Simulation summary

ωB97M-V//ωB97X-D3(BJ) gives the gas-phase dissociation Hf(OMe)3(OSiMe3)⁻ → Hf(OMe)3 + OSiMe3⁻ (remark: not checked against measurements; the ion is at best metastable) a dissociation energy (T = 0 K) of 2.46 eV.
ωB97M-V//ωB97X-D3(BJ) predicts that the gas-phase dissociation SeMe(OtBu)⁺ → Se(OtBu)⁺ + CH3 (remark: not checked against measurements) has a dissociation energy (T = 0 K) of 3.02 eV.